Relaxed structures from a DFT study of an O vacancy near the interface of amorphous HfO2 on monolayer MoS2

They can include metastable forms and reference structures, such as a clean host or a free molecule. Learned potentials proposed many of the starting structures, and made any amorphous part.

A reaction's end (H10Hf46Mo16O95S32), relaxed in r2SCAN+rVV10:
199
Lattice="12.6898 0 0 0 10.9897 0 0 0 19.6023" pbc="T T T"
S 1.464 1.437 1.536
S 7.772 1.437 1.5
S 10.985 1.443 1.52
S 6.189 4.181 1.53
S 9.394 4.164 1.51
S 12.577 4.169 1.524
S 1.472 6.923 1.528
S 7.776 6.928 1.5
S 10.983 6.91 1.478
S 3.056 9.691 1.536
S 9.391 9.697 1.498
S 12.589 9.681 1.485
S 4.611 1.445 1.55
S 3.039 4.183 1.575
S 4.599 6.951 1.572
S 6.196 9.694 1.551
Mo 9.375 0.529 3.048
Mo 9.38 6.014 3.04
Mo 10.992 8.753 3.022
Mo 3.033 0.523 3.108
Mo 6.208 0.531 3.101
Mo 12.559 0.506 3.072
Mo 1.45 3.26 3.114
Mo 4.627 3.268 3.117
Mo 7.796 3.269 3.06
Mo 10.978 3.27 3.083
Mo 3.038 6.016 3.121
Mo 6.21 6.019 3.084
Mo 12.562 6.01 3.067
Mo 1.462 8.758 3.072
Mo 4.627 8.774 3.115
Mo 7.796 8.761 3.059
S 1.421 1.414 4.645
S 7.81 1.448 4.625
S 10.943 1.42 4.628
S 6.234 4.191 4.643
S 9.38 4.196 4.619
S 12.547 4.197 4.647
S 7.813 6.936 4.614
S 10.954 6.931 4.583
S 12.558 9.65 4.6
S 9.405 9.658 4.566
S 4.623 1.434 4.673
S 3.044 4.181 4.686
S 1.44 6.934 4.652
S 4.642 6.934 4.665
S 3.027 9.674 4.661
S 6.235 9.682 4.662
H 8.975 10.116 6.709
H 11.21 7.363 7.045
H 6.408 1.032 7.177
H 9.104 3.422 7.152
O 2.426 1.943 7.256
H 6.292 5.515 7.336
O 11.845 10.601 7.304
O 12.036 2.535 7.353
O 12.097 7.458 7.414
O 9.075 10.788 7.394
O 6.775 6.336 7.509
Hf 10.697 1.159 7.573
O 1.548 4.69 7.605
O 3.598 6.558 7.551
O 5.282 3.809 7.739
O 8.979 2.829 7.914
O 1.85 9.647 7.939
O 4.292 9.834 7.91
Hf 3.554 4.674 8.228
O 11.019 4.944 8.349
Hf 2.882 0.38 8.356
Hf 1.003 2.803 8.375
Hf 12.599 9.225 8.448
O 7.469 9.029 8.497
Hf 6.069 10.507 8.498
H 4.828 1.156 8.597
Hf 6.673 2.685 8.606
Hf 0.098 5.776 8.578
Hf 3.284 8.112 8.658
O 1.314 7.421 9.081
O 7.47 0.824 9.309
O 0.941 1.028 9.305
Hf 7.153 7.085 9.259
O 9.09 6.414 9.426
O 10.65 8.842 9.427
Hf 9.054 10.047 9.447
O 10.416 0.698 9.468
O 7.47 4.389 9.505
O 2.934 3.146 9.551
Hf 9.595 4.404 9.611
O 5.19 7.754 9.554
O 0.618 4.219 9.969
O 3.575 5.533 10.094
O 3.052 0.146 10.322
O 12.134 6.513 10.424
O 0.437 9.621 10.387
O 5.889 2.586 10.461
O 5.716 10.528 10.51
O 11.088 3.173 10.591
O 3.053 8.231 10.801
O 8.398 8.52 10.838
Hf 10.168 7.33 10.955
O 8.494 2.678 11.053
O 6.553 6.192 11.108
Hf 1.105 0.46 11.237
Hf 0.88 7.831 11.189
Hf 10.207 1.572 11.339
Hf 4.62 6.792 11.334
O 8.765 10.938 11.312
Hf 6.9 1.033 11.398
Hf 2.798 3.997 11.374
O 10.213 5.318 11.405
Hf 6.821 4.146 11.538
Hf 12.144 4.661 11.659
Hf 4.051 10.107 11.723
O 1.453 5.513 11.954
O 1.707 2.285 12.076
O 11.614 8.221 12.127
O 11.974 0.728 12.2
O 4.804 4.429 12.183
O 5.274 8.549 12.409
O 2.128 10.259 12.514
O 4.718 0.626 12.789
Hf 8.224 9.304 12.754
O 6.773 2.474 13.025
O 8.159 4.688 13.037
O 9.247 7.391 12.986
O 1.456 7.904 13.059
O 3.711 6.594 13.238
O 7.132 10.891 13.191
O 9.769 1.692 13.322
O 12.26 3.571 13.373
O 9.932 9.825 13.503
O 2.733 4.029 13.619
O 12.159 6.141 13.658
Hf 1.747 6.083 14.01
Hf 11.147 0.349 14.145
Hf 1.286 2.601 14.138
Hf 11.035 7.942 14.056
O 5.982 5.99 14.2
Hf 8.49 3.023 14.261
Hf 5.037 7.827 14.309
Hf 5.853 0.903 14.415
Hf 4.584 4.509 14.415
Hf 8.026 6.29 14.388
O 7.184 8.338 14.4
Hf 1.589 9.466 14.383
O 12.232 9.589 14.554
O 1.686 0.555 14.662
O 3.539 9.126 14.834
O 4.708 2.503 15.067
O 9.966 6.179 15.137
Hf 11.523 4.778 15.18
O 12.411 1.757 15.348
O 0.892 4.551 15.315
O 1.359 7.538 15.398
O 7.468 1.785 15.501
O 10.138 3.273 15.467
O 7.78 4.532 15.503
O 3.338 5.723 15.52
O 5.678 10.299 15.623
O 10.143 0.539 15.818
O 9.893 8.724 15.881
O 2.23 2.603 16.102
O 5.215 7.806 16.349
O 11.962 6.562 16.406
O 7.819 6.935 16.474
O 5.261 4.483 16.579
Hf 7.06 8.899 16.583
O 1.616 9.682 16.649
Hf 1.25 0.726 16.716
Hf 3.867 9.513 16.848
Hf 11.189 2.092 17.037
Hf 4.204 2.478 17.061
Hf 10.141 7.122 17.105
O 11.798 4.093 17.162
O 8.043 10.537 17.163
O 3.318 0.537 17.279
Hf 1.193 3.99 17.29
Hf 7.172 5.069 17.317
Hf 0.794 7.735 17.256
O 12.042 0.127 17.41
Hf 10.227 10.192 17.365
Hf 7.718 1.561 17.473
Hf 3.764 5.976 17.453
O 3.039 7.91 17.802
O 5.773 1.577 17.876
O 1.584 5.926 17.869
O 11.573 8.471 17.94
O 0.515 2.219 18.01
O 7.804 3.437 18.132
O 3.218 3.991 18.057
O 5.623 9.456 18.129
O 9.714 1.279 18.196
O 9.143 5.662 18.217
O 8.91 8.513 18.25
O 5.641 6.082 18.502
H 5.818 10.326 18.511
H 9.524 4.874 18.623
H 5.8 6.886 19.012
H 8.773 8.322 19.183

A reaction's end (H10Hf46Mo16O95S32), relaxed in r2SCAN+rVV10:
199
Lattice="12.6898 0 0 0 10.9897 0 0 0 19.6023" pbc="T T T"
S 12.661 9.5 1.417
S 7.793 1.247 1.492
S 4.621 1.269 1.548
S 11.005 1.263 1.535
S 6.203 3.994 1.52
S 9.426 3.96 1.477
S 12.594 4.001 1.535
S 1.474 6.748 1.534
S 7.797 6.738 1.499
S 10.969 6.765 1.518
S 3.067 9.522 1.527
S 6.219 9.507 1.524
S 9.412 9.506 1.511
S 1.454 1.257 1.556
S 3.055 4.003 1.571
S 4.597 6.765 1.568
Mo 7.831 3.096 3.05
Mo 9.355 5.755 3.047
Mo 7.787 8.568 3.048
Mo 11.102 8.676 3.028
Mo 12.55 0.243 3.07
Mo 3.049 0.342 3.101
Mo 6.214 0.326 3.084
Mo 9.389 0.346 3.056
Mo 1.478 3.107 3.124
Mo 4.641 3.094 3.112
Mo 10.988 3.104 3.092
Mo 3.039 5.828 3.118
Mo 6.221 5.828 3.07
Mo 12.572 5.84 3.072
Mo 1.475 8.589 3.074
Mo 4.65 8.602 3.089
S 1.418 1.222 4.627
S 7.817 1.27 4.612
S 6.25 4.007 4.635
S 12.565 4.035 4.645
S 7.816 6.747 4.602
S 1.451 6.761 4.646
S 4.656 6.756 4.641
S 10.942 6.792 4.555
S 3.058 9.496 4.647
S 6.246 9.476 4.63
S 9.409 9.463 4.569
S 4.638 1.254 4.656
S 10.943 1.257 4.655
S 3.074 4.012 4.694
S 9.393 3.984 4.654
S 12.627 9.463 4.682
H 8.948 10.175 6.606
H 5.982 0.015 6.681
H 11.44 7.318 6.702
H 6.676 0.195 6.921
H 5.937 6.563 7.013
H 9.04 3.501 7.117
O 2.477 1.987 7.34
O 11.883 10.673 7.338
Hf 10.706 1.213 7.425
O 12.044 2.595 7.416
O 12.131 7.455 7.375
O 9.092 10.785 7.35
O 3.681 6.61 7.643
O 1.644 4.761 7.67
O 6.512 6.194 7.693
O 1.785 9.609 7.842
O 8.945 2.983 7.942
O 5.263 3.531 7.862
O 4.236 10.03 7.969
Hf 2.653 0.349 8.344
Hf 3.658 4.68 8.288
O 11.035 4.988 8.343
Hf 1.025 2.906 8.389
Hf 12.529 9.21 8.397
O 7.573 8.906 8.46
Hf 0.114 5.818 8.579
Hf 3.212 8.186 8.621
Hf 6.835 2.865 8.758
Hf 5.987 10.035 8.853
O 7.095 0.803 9.058
O 1.326 7.45 9.101
O 0.912 1.093 9.303
Hf 7.211 6.96 9.334
Hf 9.092 10.052 9.348
O 10.326 0.772 9.36
O 9.162 6.497 9.389
O 10.671 8.885 9.429
O 5.292 8.093 9.529
O 2.92 3.261 9.625
Hf 9.646 4.472 9.607
O 7.47 4.633 9.628
O 0.529 4.254 9.948
O 3.745 5.572 10.157
O 3.094 0.229 10.301
O 0.457 9.689 10.318
O 12.145 6.584 10.423
O 5.874 2.681 10.509
O 11.037 3.232 10.628
O 3.051 8.335 10.738
O 5.733 10.538 10.738
O 8.412 2.659 10.82
O 8.396 8.544 10.838
Hf 10.183 7.391 10.985
O 8.669 -0.001 11.18
Hf 1.07 0.554 11.236
Hf 10.174 1.588 11.248
O 6.466 6.307 11.198
Hf 0.854 7.929 11.19
Hf 4.569 7.018 11.34
Hf 6.896 1.119 11.422
O 10.227 5.394 11.411
Hf 2.9 4.055 11.473
Hf 6.78 4.234 11.644
Hf 12.16 4.717 11.677
Hf 3.98 10.258 11.854
O 1.478 5.525 11.951
O 11.935 0.782 12.117
O 1.741 2.334 12.1
O 11.626 8.306 12.12
O 4.833 4.312 12.326
O 5.177 8.678 12.493
O 2.038 10.319 12.504
Hf 8.182 9.35 12.743
O 4.671 0.766 12.869
O 6.842 2.518 13.024
O 8.195 4.728 13.038
O 9.252 7.455 12.994
O 1.494 7.957 13.044
O 3.716 6.611 13.147
O 9.721 1.764 13.224
O 7.129 10.964 13.198
O 12.289 3.63 13.38
O 9.899 9.907 13.434
O 2.727 4.099 13.691
O 12.167 6.21 13.653
Hf 1.743 6.143 14.017
Hf 11.106 0.441 14.105
Hf 11.016 8.014 14.069
Hf 1.297 2.651 14.172
O 5.986 6.012 14.19
Hf 8.504 3.075 14.31
Hf 8.025 6.352 14.405
Hf 4.997 7.819 14.356
O 7.147 8.373 14.382
Hf 1.553 9.515 14.411
Hf 5.88 0.952 14.477
Hf 4.592 4.54 14.488
O 12.202 9.688 14.498
O 1.706 0.603 14.673
O 3.51 9.157 14.835
O 4.714 2.535 15.114
O 9.971 6.229 15.131
Hf 11.534 4.846 15.197
O 12.406 1.801 15.325
O 0.903 4.633 15.346
O 10.167 3.317 15.437
O 1.276 7.604 15.389
O 7.468 1.852 15.548
O 7.771 4.591 15.504
O 3.395 5.92 15.485
O 5.646 10.348 15.634
O 10.126 0.598 15.768
O 9.917 8.762 15.828
O 2.211 2.659 16.122
O 5.205 7.861 16.372
O 11.945 6.59 16.451
O 7.824 6.987 16.459
O 5.246 4.55 16.567
Hf 7.036 8.94 16.63
O 1.587 9.733 16.64
Hf 1.235 0.777 16.727
Hf 3.849 9.578 16.859
Hf 11.184 2.135 17.035
Hf 4.185 2.519 17.101
Hf 10.125 7.178 17.116
O 8.035 10.594 17.077
O 11.787 4.131 17.159
O 3.295 0.587 17.291
Hf 1.176 4.045 17.324
Hf 7.183 5.12 17.342
Hf 0.77 7.793 17.28
Hf 10.209 10.247 17.331
O 12.023 0.172 17.363
Hf 7.695 1.592 17.543
Hf 3.762 6.056 17.472
O 1.584 5.989 17.846
O 3.012 7.977 17.787
O 5.746 1.626 17.904
O 11.534 8.542 17.913
O 0.488 2.256 18.003
O 3.207 4.068 18.038
O 7.815 3.476 18.109
O 5.597 9.523 18.128
O 9.709 1.296 18.161
O 9.137 5.702 18.197
O 8.861 8.585 18.199
O 5.652 6.106 18.476
H 5.771 10.351 18.6
H 9.51 4.991 18.736
H 8.785 8.55 19.164
H 5.779 6.64 19.272

A reaction's end (H10Hf46Mo16O95S32), relaxed in r2SCAN+rVV10:
199
Lattice="12.6898 0 0 0 10.9897 0 0 0 19.6023" pbc="T T T"
S 1.525 1.326 1.543
S 7.818 1.328 1.5
S 11.045 1.332 1.511
S 6.237 4.071 1.546
S 9.439 4.055 1.507
S 12.639 4.062 1.52
S 1.532 6.813 1.536
S 7.822 6.817 1.509
S 11.036 6.8 1.477
S 9.444 9.579 1.5
S 12.648 9.57 1.49
S 4.667 1.335 1.569
S 3.101 4.07 1.589
S 4.652 6.84 1.594
S 3.115 9.579 1.55
S 6.248 9.581 1.566
Mo 9.431 0.419 3.035
Mo 9.432 5.903 3.04
Mo 11.046 8.642 3.024
Mo 3.089 0.41 3.12
Mo 6.266 0.42 3.115
Mo 12.615 0.397 3.074
Mo 1.506 3.15 3.119
Mo 4.682 3.155 3.14
Mo 7.848 3.154 3.069
Mo 11.032 3.163 3.072
Mo 3.09 5.904 3.135
Mo 6.264 5.906 3.099
Mo 12.617 5.901 3.066
Mo 1.517 8.647 3.08
Mo 7.852 8.649 3.068
Mo 4.681 8.662 3.134
S 7.877 1.331 4.627
S 10.993 1.319 4.615
S 9.439 4.084 4.618
S 12.597 4.088 4.641
S 7.872 6.824 4.624
S 11.007 6.819 4.581
S 12.609 9.544 4.604
S 9.463 9.554 4.57
S 1.473 1.303 4.655
S 4.68 1.318 4.693
S 3.092 4.071 4.7
S 6.292 4.076 4.664
S 1.488 6.824 4.659
S 4.694 6.819 4.683
S 3.077 9.561 4.674
S 6.295 9.57 4.675
H 8.818 10.184 6.677
H 6.605 1.74 6.888
H 11.195 7.407 6.993
H 9.071 3.419 7.158
O 2.472 2.035 7.278
O 12.03 2.581 7.341
O 11.881 10.667 7.266
H 6.229 5.475 7.364
O 12.074 7.51 7.38
O 9.126 10.789 7.358
Hf 10.697 1.192 7.527
O 6.663 6.333 7.505
O 1.549 4.765 7.61
O 3.599 6.624 7.625
O 5.278 3.885 7.845
O 4.238 9.873 7.826
O 1.826 9.744 7.942
O 8.997 2.87 7.958
Hf 3.552 4.726 8.291
O 10.987 5.01 8.323
Hf 2.908 0.464 8.363
Hf 0.994 2.878 8.357
Hf 12.565 9.274 8.416
H 4.934 1.039 8.538
O 7.511 8.974 8.465
Hf 6.703 2.684 8.566
Hf 0.069 5.831 8.571
Hf 3.203 8.219 8.621
Hf 5.917 10.175 8.847
O 1.261 7.511 9.063
O 7.364 0.67 9.222
Hf 7.169 7.012 9.24
O 0.967 1.104 9.291
O 10.408 0.725 9.426
O 9.098 6.476 9.399
O 10.648 8.873 9.413
Hf 9.035 10.073 9.392
O 7.468 4.484 9.507
O 5.251 8.107 9.539
O 2.903 3.219 9.604
Hf 9.593 4.435 9.597
O 0.524 4.27 9.907
O 3.645 5.573 10.165
O 3.071 0.189 10.352
O 12.143 6.57 10.443
O 0.391 9.709 10.354
O 5.905 2.565 10.457
O 11.068 3.209 10.592
O 3.013 8.312 10.752
O 8.381 8.553 10.844
O 5.686 10.572 10.762
O 8.487 2.67 10.947
Hf 10.163 7.379 10.948
O 6.437 6.228 11.066
Hf 1.082 0.535 11.21
Hf 0.832 7.948 11.183
Hf 10.229 1.584 11.303
Hf 4.568 6.993 11.297
O 8.789 10.958 11.287
Hf 6.996 1.083 11.377
O 10.21 5.368 11.384
Hf 2.89 4.014 11.457
Hf 6.783 4.159 11.519
Hf 12.147 4.695 11.649
Hf 3.957 10.201 11.881
O 1.456 5.452 11.967
O 1.723 2.316 12.098
O 11.595 8.287 12.132
O 11.967 0.771 12.19
O 4.834 4.257 12.279
O 5.18 8.62 12.485
O 1.986 10.255 12.499
Hf 8.195 9.324 12.752
O 4.47 0.657 13.043
O 6.81 2.45 13.006
O 8.136 4.697 13.007
O 9.23 7.418 12.983
O 1.468 7.902 13.041
O 3.708 6.562 13.123
O 7.053 10.894 13.15
O 9.744 1.72 13.282
O 12.258 3.599 13.375
O 9.892 9.861 13.509
O 12.146 6.173 13.648
O 2.733 4.045 13.688
Hf 1.74 6.092 13.994
Hf 11.117 0.383 14.135
Hf 1.274 2.614 14.149
Hf 11.004 7.964 14.062
O 5.975 5.98 14.181
Hf 8.48 3.043 14.265
Hf 4.974 7.767 14.337
Hf 5.849 0.907 14.438
Hf 4.599 4.489 14.437
Hf 8.007 6.307 14.375
O 7.137 8.341 14.386
Hf 1.543 9.471 14.397
O 12.194 9.615 14.552
O 1.661 0.558 14.673
O 3.506 9.122 14.831
O 4.739 2.524 15.124
O 9.948 6.191 15.124
Hf 11.518 4.801 15.172
O 12.394 1.779 15.346
O 0.891 4.588 15.328
O 1.309 7.553 15.385
O 7.472 1.812 15.519
O 10.134 3.293 15.451
O 7.758 4.551 15.491
O 3.402 5.871 15.462
O 5.659 10.325 15.659
O 10.126 0.563 15.808
O 9.87 8.736 15.868
O 2.212 2.615 16.112
O 11.934 6.578 16.408
O 5.202 7.825 16.363
O 7.806 6.947 16.458
O 5.241 4.526 16.585
Hf 7.04 8.913 16.586
O 1.589 9.696 16.649
Hf 1.228 0.741 16.721
Hf 3.853 9.54 16.846
Hf 11.171 2.111 17.036
Hf 4.186 2.486 17.088
Hf 10.113 7.136 17.1
O 8.029 10.556 17.145
O 11.78 4.111 17.157
O 3.295 0.552 17.295
Hf 1.173 4.008 17.298
Hf 7.159 5.09 17.315
Hf 0.767 7.754 17.25
O 12.02 0.142 17.401
Hf 3.759 6.017 17.439
Hf 10.205 10.209 17.354
Hf 7.701 1.577 17.491
O 1.574 5.952 17.842
O 3.021 7.939 17.798
O 5.757 1.602 17.906
O 11.538 8.49 17.932
O 0.49 2.234 18.014
O 3.201 4.03 18.04
O 7.799 3.458 18.121
O 5.605 9.464 18.14
O 9.699 1.29 18.193
O 9.122 5.681 18.219
O 8.869 8.529 18.23
O 5.633 6.106 18.497
H 5.799 10.327 18.538
H 9.498 4.899 18.642
H 5.792 6.889 19.039
H 8.742 8.366 19.171

A reaction's end (H10Hf46Mo16O95S32), relaxed in r2SCAN+rVV10:
199
Lattice="12.6898 0 0 0 10.9897 0 0 0 19.6023" pbc="T T T"
S 7.772 1.399 1.308
S 11.041 6.826 1.438
S 11.027 1.337 1.526
S 1.528 1.377 1.502
S 4.663 1.388 1.532
S 6.242 4.13 1.508
S 9.454 4.092 1.477
S 12.628 4.093 1.5
S 1.53 6.852 1.512
S 7.836 6.881 1.471
S 3.125 9.627 1.517
S 6.267 9.647 1.526
S 12.678 9.602 1.461
S 9.486 9.653 1.478
S 3.091 4.126 1.557
S 4.659 6.907 1.568
Mo 12.668 0.409 3.046
Mo 9.25 0.563 2.994
Mo 7.845 3.143 3.013
Mo 12.61 5.934 3.044
Mo 9.43 5.956 3.009
Mo 7.871 8.71 3.027
Mo 11.109 8.651 2.993
Mo 3.075 0.459 3.083
Mo 6.335 0.522 3.053
Mo 1.505 3.194 3.094
Mo 4.676 3.218 3.09
Mo 11.03 3.195 3.058
Mo 3.097 5.953 3.105
Mo 6.279 5.974 3.063
Mo 1.537 8.687 3.056
Mo 4.689 8.731 3.098
S 9.492 9.647 4.5
S 10.961 1.319 4.592
S 1.482 1.354 4.635
S 4.687 1.37 4.614
S 6.303 4.125 4.604
S 9.425 4.118 4.588
S 12.592 4.12 4.62
S 1.495 6.861 4.631
S 4.708 6.883 4.642
S 7.884 6.895 4.587
S 11.003 6.852 4.563
S 3.098 9.613 4.643
S 6.318 9.647 4.631
S 12.64 9.576 4.578
S 7.86 1.427 4.689
S 3.102 4.121 4.668
H 8.858 10.138 6.623
H 11.382 7.337 6.747
H 6.605 1.539 6.848
H 5.965 1.949 6.843
H 8.998 3.461 7.122
H 6.255 5.514 7.122
O 11.87 10.63 7.311
Hf 10.678 1.155 7.392
O 2.501 1.996 7.382
O 12.007 2.549 7.425
O 12.112 7.454 7.379
O 9.065 10.73 7.362
O 6.696 6.268 7.527
O 1.572 4.723 7.663
O 3.634 6.562 7.67
O 8.916 2.943 7.946
O 5.295 3.73 7.924
O 1.789 9.605 7.852
O 4.261 10.027 7.965
Hf 3.571 4.66 8.328
O 10.993 4.969 8.32
Hf 2.675 0.339 8.365
Hf 0.979 2.869 8.405
Hf 12.525 9.199 8.415
O 7.579 8.846 8.483
Hf 0.067 5.795 8.576
Hf 3.192 8.163 8.614
Hf 6.814 2.797 8.763
Hf 5.979 9.944 8.901
O 7.047 0.711 9.053
O 1.3 7.432 9.095
O 10.307 0.738 9.344
O 0.904 1.043 9.3
Hf 7.194 6.872 9.277
O 9.148 6.469 9.406
O 10.671 8.856 9.441
Hf 9.079 10.01 9.361
O 5.274 8.012 9.51
Hf 9.623 4.441 9.601
O 7.453 4.588 9.61
O 2.865 3.227 9.664
O 0.466 4.22 9.933
O 3.695 5.535 10.194
O 3.096 0.203 10.321
O 0.45 9.659 10.337
O 12.126 6.549 10.431
O 5.84 2.616 10.502
O 10.996 3.197 10.629
O 3.044 8.313 10.725
O 8.363 2.612 10.798
O 5.729 10.441 10.78
O 8.407 8.525 10.866
Hf 10.166 7.361 11
Hf 1.052 0.525 11.243
Hf 10.141 1.546 11.243
O 6.446 6.247 11.171
Hf 0.836 7.892 11.195
O 8.64 10.964 11.188
Hf 4.563 6.989 11.332
Hf 6.851 1.061 11.448
O 10.204 5.359 11.415
Hf 2.896 4.018 11.51
Hf 6.772 4.181 11.643
Hf 12.132 4.677 11.681
Hf 3.961 10.222 11.884
O 1.445 5.469 11.961
O 11.91 0.749 12.108
O 1.72 2.297 12.12
O 11.619 8.269 12.133
O 4.832 4.236 12.342
O 5.137 8.625 12.517
O 2.02 10.296 12.517
Hf 8.17 9.31 12.763
O 4.703 0.738 12.856
O 6.838 2.473 13.034
O 8.175 4.684 13.043
O 9.241 7.417 13.013
O 1.497 7.923 13.041
O 3.694 6.539 13.123
O 9.703 1.734 13.222
O 7.128 10.924 13.233
O 12.265 3.595 13.39
O 9.891 9.87 13.442
O 2.711 4.061 13.713
O 12.149 6.176 13.657
Hf 1.724 6.106 14.016
Hf 11.085 0.41 14.107
Hf 11.005 7.98 14.085
Hf 1.273 2.615 14.184
O 5.972 5.963 14.182
Hf 8.483 3.031 14.333
Hf 8.006 6.314 14.41
Hf 4.953 7.746 14.369
O 7.115 8.329 14.387
Hf 1.538 9.483 14.418
Hf 5.883 0.92 14.509
Hf 4.581 4.494 14.489
O 12.189 9.658 14.505
O 1.692 0.571 14.684
O 3.501 9.133 14.839
O 4.692 2.493 15.12
O 9.948 6.188 15.143
Hf 11.515 4.813 15.199
O 12.387 1.765 15.331
O 10.153 3.28 15.441
O 0.886 4.606 15.355
O 1.263 7.573 15.385
O 7.748 4.557 15.51
O 3.402 5.922 15.468
O 7.452 1.817 15.586
O 5.626 10.331 15.676
O 10.112 0.559 15.773
O 9.894 8.728 15.838
O 2.183 2.627 16.133
O 11.926 6.574 16.436
O 5.187 7.826 16.373
O 7.802 6.952 16.465
O 5.221 4.517 16.569
Hf 7.021 8.907 16.634
O 1.572 9.7 16.643
Hf 1.213 0.744 16.735
Hf 3.84 9.554 16.869
Hf 11.162 2.105 17.04
Hf 4.156 2.493 17.108
Hf 10.107 7.146 17.124
O 8.016 10.563 17.093
O 11.762 4.108 17.164
O 3.27 0.555 17.305
Hf 1.15 4.016 17.334
Hf 7.16 5.09 17.345
Hf 0.751 7.766 17.276
Hf 10.188 10.218 17.346
O 12.007 0.138 17.371
Hf 3.74 6.032 17.466
Hf 7.665 1.552 17.613
O 1.561 5.964 17.844
O 2.995 7.949 17.792
O 5.709 1.623 17.919
O 11.524 8.507 17.924
O 0.461 2.228 18.009
O 3.181 4.048 18.037
O 7.819 3.451 18.099
O 5.588 9.431 18.15
O 9.702 1.259 18.169
O 9.108 5.683 18.21
O 8.85 8.554 18.21
O 5.617 6.072 18.483
H 5.781 10.184 18.725
H 9.476 4.97 18.751
H 5.746 6.677 19.227
H 8.774 8.51 19.174
